Si(100)-(2×1), with one H on each dimer atom, reaction Si-H* + Si2Cl6 → Si-Si(SiCl3)Cl2* + HCl, 1.18 nm² cell / ωB97M-V//r²SCAN+rVV10 (remark: r2SCAN+rVV10 missed its lab check on barriers) / activation energy from the adsorbed state 2.10 eV / transition-state energy referenced to the reactants at infinite separation 1.45 eV
methylated amorphous SiO2 (a model of SiOCH), with 2.8 Si-CH3 and 1.4 OH per nm², reaction O-H* + Ru(EtCp)(dmpd) → O-Ru(EtCp)* + Hdmpd (Ru(EtCp)(dmpd) = (2,4-dimethylpentadienyl)(ethylcyclopentadienyl)ruthenium), 1.45 nm² cell / ωB97M-V//r²SCAN+rVV10 (remark: r2SCAN+rVV10 missed its lab check on barriers; one patch of a glass that a learned potential made; the saddle may be that of another motion; the slab may have a lower form) / activation energy from the adsorbed state 1.52 eV / transition-state energy referenced to the reactants at infinite separation 0.43 eV